Calculated properties

near-interface Si DB (back bonds to 2 Si + 1 O) in HfO2/SiO2/Si(001) model 2, 0.5 Å into the Si from interface 4, the lower (001) face of Si against SiO2, total charge 0, reaction: Si• + H2 → Si-H + H by HSE06 hybrid DFT (remark: one path at one site in one model; the released atom ends up bonded, not free; this method missed its lab check) -> energy of the reaction-path starting point relative to the neutral dangling bond and H2 at infinite separation 0.01 eV, energy of the transition state with respect to the neutral dangling bond plus free H2 0.95 eV, final-state energy relative to the isolated neutral dangling bond and gas-phase H2 -0.24 eV, ΔE(∞), reactants and products each at infinite separation 0.89 eV
SiO2 on (001)-oriented Si, Si dangling bond (backed by three Si, a model of the Pb1 centre) near the interface, 0.6 Å into the Si from interface 2, total charge 0, reaction: Si• + H2 → Si-H + H by RPBE (remark: one path at one site in one model; the same calculation in HSE06 missed its lab check) -> energy of the reaction-path starting point relative to the neutral dangling bond and H2 at infinite separation 0.38 eV, energy of the transition state with respect to the neutral dangling bond plus free H2 1.52 eV, ΔE(∞), reactants and products each at infinite separation 1.26 eV
near-interface N dangling bond with three Ga back bonds for SiO2 on polar-oriented GaN, 0.8 Å into the GaN from interface 2, the N face, (000-1), of GaN against SiO2, total charge 0, reaction: N• + H2 → N-H + H by LC-ωPBE (remark: one path at one site in one model; the reactants have a lower arrangement; not checked against measurements) -> energy of the reaction-path starting point relative to the neutral dangling bond and H2 at infinite separation 0.63 eV
silicon dangling bond backed by one germanium, one oxygen and one silicon atom near the interface of HfO2/SiO2 on Si0.75Ge0.25(001) strained to the silicon lattice, 0.6 Å into the Si0.75Ge0.25 from interface 1, the upper (001) face of Si0.75Ge0.25 against SiO2, total charge 0, reaction: Si• + H2 → Si-H + H by HISS (remark: one path at one site in one model; the released atom ends up bonded, not free; the same calculation in HSE06 missed its lab check) -> energy of the reaction-path starting point relative to the neutral dangling bond and H2 at infinite separation 0.11 eV, energy of the transition state with respect to the neutral dangling bond plus free H2 1.14 eV, final-state energy relative to the isolated neutral dangling bond and gas-phase H2 0.12 eV, ΔE(∞), reactants and products each at infinite separation 0.93 eV
Si DB backed by three C atoms near the 4H-SiC(0001)/Al2O3 interface, 0.8 Å into the 4H-SiC from interface 1, the Si face, (0001), of 4H-SiC against Al2O3, total charge 0, reaction: Si• + H2 → Si-H + H by RPBE (remark: one path at one site in one model; the same calculation in HSE06 missed its lab check) -> energy of the reaction-path starting point relative to the neutral dangling bond and H2 at infinite separation 0.50 eV, energy of the transition state with respect to the neutral dangling bond plus free H2 1.15 eV, final-state energy relative to the isolated neutral dangling bond and gas-phase H2 1.05 eV, ΔE(∞), reactants and products each at infinite separation 0.88 eV
near-interface C dangling bond with three Si back-bonds at SiO2 on both polar faces of 4H-SiC, in model 4, 0.8 Å into the 4H-SiC from interface 2, the C face, (000-1), of 4H-SiC against SiO2, total charge 0, reaction: C• + H2 → C-H + H by r2SCAN meta-GGA (remark: one path at one site in one model; the same calculation in HSE06 missed its lab check) -> energy of the reaction-path starting point relative to the neutral dangling bond and H2 at infinite separation 0.19 eV, energy of the transition state with respect to the neutral dangling bond plus free H2 0.60 eV, final-state energy relative to the isolated neutral dangling bond and gas-phase H2 0.30 eV, ΔE(∞), reactants and products each at infinite separation 0.29 eV
an N dangling bond (backed by two Si) near the interface of Si3N4 on the polar faces of GaN, 5.2 Å into the amorphous Si3N4 from interface 1, the Ga face, (0001), of GaN against Si3N4, total charge 0, reaction: N• + H2 → N-H + H by LC-ωPBE (remark: one path at one site in one model; not checked against measurements) -> energy of the reaction-path starting point relative to the neutral dangling bond and H2 at infinite separation 0.45 eV, energy of the transition state with respect to the neutral dangling bond plus free H2 1.14 eV, final-state energy relative to the isolated neutral dangling bond and gas-phase H2 0.12 eV, ΔE(∞), reactants and products each at infinite separation -0.06 eV
Si DB (Si_3 back-bonded) near SiO2/Si0.75Ge0.25(001), with Si0.75Ge0.25 strained to Si, 0.8 Å into the Si0.75Ge0.25 from interface 2, total charge 0, reaction: Si• + H2 → Si-H + H by RPBE (remark: one path at one site in one model; the released atom ends up bonded, not free; an end point may not be fully relaxed; the same calculation in HSE06 missed its lab check) -> energy of the reaction-path starting point relative to the neutral dangling bond and H2 at infinite separation 0.55 eV, energy of the transition state with respect to the neutral dangling bond plus free H2 1.62 eV, ΔE(∞), reactants and products each at infinite separation 1.41 eV
N-Si2 dangling bond near the polar Al0.25Ga0.75N/Si3N4 interfaces, 1.8 Å into the amorphous Si3N4 from interface 2, the N face, (000-1), of Al0.25Ga0.75N against Si3N4, total charge 0, reaction: among the atoms of N• + H2, a step that breaks N-H and N-H and forms N-Si, N-H and Si-H by r2SCAN meta-GGA (remark: one path at one site in one model; not checked against measurements) -> energy of the reaction-path starting point relative to the neutral dangling bond and H2 at infinite separation -2.02 eV, ΔE(∞), reactants and products each at infinite separation 0.01 eV
Ga3≡N• dangling bond near the Al2SiO5/GaN(0001) interface, 1.1 Å into the GaN from interface 2, the N face, (000-1), of GaN against Al2SiO5, total charge 0, reaction: N• + H2 → N-H + H by r2SCAN meta-GGA (remark: one path at one site in one model; the start was held apart, and is no minimum; the released atom ends up bonded, not free; not checked against measurements) -> energy of the reaction-path starting point relative to the neutral dangling bond and H2 at infinite separation 0.68 eV
Si4O5N2 on Si(001), Si dangling bond (backed by three Si, a centre of the Pb family) near the interface, 0.9 Å into the Si from interface 1, total charge 0, reaction: Si• + H2 → Si-H + H by HISS (remark: one path at one site in one model; the released atom ends up bonded, not free; the reactants have a lower arrangement; the same calculation in HSE06 missed its lab check) -> energy of the reaction-path starting point relative to the neutral dangling bond and H2 at infinite separation 0.75 eV
SiO2 on Si0.5Ge0.5(001) strained to the silicon lattice, Si dangling bond (backed by two Si and one Ge, a centre of the Pb family) near the interface, 0.9 Å into the Si0.5Ge0.5 from interface 1, total charge 0, reaction: Si• + H2 → Si-H + H by r2SCAN+rVV10 (remark: one path at one site in one model; the released atom ends up bonded, not free; the reactants have a lower arrangement; the same calculation in HSE06 missed its lab check) -> energy of the reaction-path starting point relative to the neutral dangling bond and H2 at infinite separation 0.04 eV
a Ge dangling bond (backed by three O) near the interface of nitrided GeO2 on Ge(001), 5.1 Å into the amorphous GeO2 from interface 1, total charge 0, reaction: Ge• + H2 → Ge-H + H by HSE06 hybrid DFT (remark: one path at one site in one model; not checked against measurements) -> energy of the reaction-path starting point relative to the neutral dangling bond and H2 at infinite separation 0.13 eV, ΔE(∞), reactants and products each at infinite separation 0.95 eV
threefold-coordinated Si atom bonded to two Si and one O, close to the interface of Hf0.5Zr0.5O2/SiO2 on Si(001), 0.6 Å into the Si from interface 1, the upper (001) face of Si against SiO2, total charge 0, reaction: Si• + H2 → Si-H + H by r2SCAN+rVV10 (remark: one path at one site in one model; the released atom ends up bonded, not free; the same calculation in HSE06 missed its lab check) -> energy of the reaction-path starting point relative to the neutral dangling bond and H2 at infinite separation 0.00 eV, energy of the transition state with respect to the neutral dangling bond plus free H2 0.82 eV, final-state energy relative to the isolated neutral dangling bond and gas-phase H2 0.14 eV, ΔE(∞), reactants and products each at infinite separation 1.09 eV
N-Ga2Al dangling bond near the polar Al0.25Ga0.75N/SiO2 interfaces, 0.8 Å into the Al0.25Ga0.75N from interface 2, the N face, (000-1), of Al0.25Ga0.75N against SiO2, total charge 0, reaction: N• + H2 → N-H + H by LC-ωPBE (remark: one path at one site in one model; the start is hardly a minimum; the reactants have a lower arrangement; not checked against measurements) -> energy of the reaction-path starting point relative to the neutral dangling bond and H2 at infinite separation 0.64 eV